Compound; Space group; System; Method; Remark; Energy of substitution [eV]
ordered Ge0.6Si0.4; Cm; Sb_Ge defect (site 6 of 6), 1-in-18 replacement; PW91; doubtful: it includes the strain energy of another functional's geometry; 0.98